Simulation summary

formula; symmetry; method; result
LaPdPtGe2; P4/nmm, no. 129; r2SCAN; "nearest-neighbour bond length d(Pt–Ge) 2.50 angstrom; nearest-neighbour bond length d(Pd–Ge) 2.55 angstrom; nearest-neighbour bond length d(La–Ge) 3.30 angstrom"
NiRh3Zn2; Cmmm, no. 65; r2SCAN; "nearest-neighbour bond length d(Ni–Rh) 2.54 angstrom; nearest-neighbour bond length d(Rh–Zn) 2.56 angstrom"
Cs3In2Sb3; Cmcm, no. 63; r²SCAN+rVV10; "nearest-neighbour bond length d(In–Sb) 2.91 angstrom; nearest-neighbour bond length d(Cs–Sb) 3.50 angstrom"
NbNiAuAl; P4mm; r2SCAN; "nearest-neighbour bond length d(Ni–Al) 2.43 angstrom; nearest-neighbour bond length d(Nb–Ni) 2.70 angstrom; nearest-neighbour bond length d(Au–Al) 2.74 angstrom"
InGaUCl6; P-31c, no. 163; r²SCAN+U; "nearest-neighbour bond length d(U–Cl) 2.64 angstrom; nearest-neighbour bond length d(Ga–Cl) 2.99 angstrom; nearest-neighbour bond length d(In–Cl) 3.19 angstrom"
La2Ni5Pt5; Pmmm, no. 47; r2SCAN; "Ni–Ni nearest-neighbor distance 2.55 angstrom; nearest-neighbour bond length d(Ni–Pt) 2.56 angstrom; Pt–Pt nearest-neighbor distance 2.69 angstrom; nearest-neighbour bond length d(La–Pt) 2.94 angstrom"
Eu3O(OH)4; P-3m1; r²SCAN+rVV10; "nearest-neighbour bond length d(O–H) 0.96 angstrom; nearest-neighbour bond length d(Eu–O) 2.47 angstrom"
Sn2P2S6; R-3, no. 148; r²SCAN+rVV10; "nearest-neighbour bond length d(P–S) 2.03 angstrom; nearest-neighbour bond length d(Sn–S) 2.90 angstrom"
KHoP4O12; C2/c; r2SCAN; "nearest-neighbour bond length d(P–O) 1.48 angstrom; nearest-neighbour bond length d(Ho–O) 2.31 angstrom; nearest-neighbour bond length d(K–O) 2.73 angstrom"
Mg3Ga2Sn2; C2/m, no. 12; r2SCAN; "Ga–Ga nearest-neighbor distance 2.62 angstrom; nearest-neighbour bond length d(Ga–Sn) 2.76 angstrom; nearest-neighbour bond length d(Mg–Sn) 2.87 angstrom; nearest-neighbour bond length d(Mg–Ga) 2.92 angstrom"
ZnGe12Si16P3; P1; r2SCAN; "nearest-neighbour bond length d(Si–P) 2.28 angstrom; Si–Si nearest-neighbor distance 2.33 angstrom; nearest-neighbour bond length d(Ge–P) 2.35 angstrom; nearest-neighbour bond length d(Zn–Si) 2.35 angstrom; nearest-neighbour bond length d(Ge–Si) 2.37 angstrom"
HfNbPd; P4/nmm, no. 129; r2SCAN; "nearest-neighbour bond length d(Hf–Pd) 2.75 angstrom; Nb–Nb nearest-neighbor distance 2.76 angstrom"
Ba2CuGe2Si; Fmmm, no. 69; r2SCAN; "nearest-neighbour bond length d(Cu–Si) 2.37 angstrom; nearest-neighbour bond length d(Cu–Ge) 2.45 angstrom; nearest-neighbour bond length d(Ba–Cu) 3.48 angstrom; nearest-neighbour bond length d(Ba–Si) 3.48 angstrom"
CaPt2Si2; I4/mmm; r2SCAN; "Si–Si nearest-neighbor distance 2.42 angstrom; nearest-neighbour bond length d(Pt–Si) 2.45 angstrom; nearest-neighbour bond length d(Ca–Si) 3.21 angstrom"
VAs; P-6m2; r2SCAN; nearest-neighbour bond length d(V–As) 2.49 angstrom
K4Mg3VF12; Im-3m, no. 229; r²SCAN+U; "nearest-neighbour bond length d(Mg–F) 1.96 angstrom; nearest-neighbour bond length d(V–F) 2.06 angstrom; nearest-neighbour bond length d(K–F) 2.84 angstrom"
Nb2Rh5Si; Pbam; r2SCAN; "nearest-neighbour bond length d(Rh–Si) 2.47 angstrom; nearest-neighbour bond length d(Nb–Rh) 2.64 angstrom"
Pd3Pt2Au4; C2/m, no. 12; r2SCAN; "nearest-neighbour bond length d(Pd–Au) 2.78 angstrom; nearest-neighbour bond length d(Pd–Pt) 2.79 angstrom; nearest-neighbour bond length d(Pt–Au) 2.83 angstrom"
Fe4O3F5; Cm, no. 8; r²SCAN+U; "nearest-neighbour bond length d(Fe–O) 1.86 angstrom; nearest-neighbour bond length d(Fe–F) 1.95 angstrom"
Sc3RhIr2Sn3; P-62m, no. 189; r2SCAN; "nearest-neighbour bond length d(Rh–Sn) 2.68 angstrom; nearest-neighbour bond length d(Ir–Sn) 2.76 angstrom; nearest-neighbour bond length d(Sc–Ir) 2.87 angstrom"
CaPd2Sb; R-3m, no. 166; r2SCAN; "nearest-neighbour bond length d(Pd–Sb) 2.70 angstrom; nearest-neighbour bond length d(Ca–Pd) 2.91 angstrom"
K2MnCl5; I4mm, no. 107; r²SCAN+U+rVV10; "nearest-neighbour bond length d(Mn–Cl) 2.30 angstrom; nearest-neighbour bond length d(K–Cl) 3.31 angstrom"
La2Au3Si3; Pmmn; r2SCAN; "Si–Si nearest-neighbor distance 2.38 angstrom; nearest-neighbour bond length d(Au–Si) 2.46 angstrom; nearest-neighbour bond length d(La–Au) 3.28 angstrom; nearest-neighbour bond length d(La–Si) 3.28 angstrom"
Sc4RuPd; P4/mmm, no. 123; r2SCAN; "nearest-neighbour bond length d(Sc–Ru) 2.77 angstrom; nearest-neighbour bond length d(Sc–Pd) 2.83 angstrom"
C5H10Cl2CuN4; P-1; r²SCAN+rVV10; "nearest-neighbour bond length d(C–H) 1.07 angstrom; N–N nearest-neighbor distance 1.31 angstrom; nearest-neighbour bond length d(C–N) 1.32 angstrom; nearest-neighbour bond length d(Cu–N) 1.99 angstrom; nearest-neighbour bond length d(Cu–Cl) 2.27 angstrom"
Ba5Ru2O9Cl2; P63/mmc; r2SCAN; "nearest-neighbour bond length d(Ru–O) 1.87 angstrom; nearest-neighbour bond length d(Ba–O) 2.54 angstrom; nearest-neighbour bond length d(Ba–Cl) 3.14 angstrom"
TlC3H2Se; P-1, no. 2; r2SCAN; "nearest-neighbour bond length d(C–H) 1.08 angstrom; C–C nearest-neighbor distance 1.39 angstrom; nearest-neighbour bond length d(C–Se) 1.92 angstrom; nearest-neighbour bond length d(Tl–Se) 3.14 angstrom"
BaZn2In9; P6/mmm, no. 191; r2SCAN; "nearest-neighbour bond length d(Zn–In) 2.66 angstrom; nearest-neighbour bond length d(Ba–In) 3.90 angstrom"
Ag2In8Ga; C2/m, no. 12; r2SCAN; "nearest-neighbour bond length d(In–Ga) 2.80 angstrom; Ag–Ag nearest-neighbor distance 2.87 angstrom; nearest-neighbour bond length d(Ag–In) 2.89 angstrom"
Ac2MgMnS5; Cmc2_1, no. 36; r2SCAN; "nearest-neighbour bond length d(Mn–S) 2.36 angstrom; nearest-neighbour bond length d(Mg–S) 2.53 angstrom; nearest-neighbour bond length d(Ac–S) 3.00 angstrom"
C30H22Co2N4O10; P-1, no. 2; r²SCAN+rVV10; "nearest-neighbour bond length d(H–O) 1.00 angstrom; nearest-neighbour bond length d(H–C) 1.08 angstrom; nearest-neighbour bond length d(C–O) 1.26 angstrom; nearest-neighbour bond length d(N–C) 1.34 angstrom; C–C nearest-neighbor distance 1.38 angstrom; nearest-neighbour bond length d(Co–O) 1.97 angstrom"
Ag10In6Ga; P-31m; r2SCAN; "nearest-neighbour bond length d(Ag–In) 2.82 angstrom; Ag–Ag nearest-neighbor distance 2.92 angstrom; nearest-neighbour bond length d(In–Ga) 3.01 angstrom"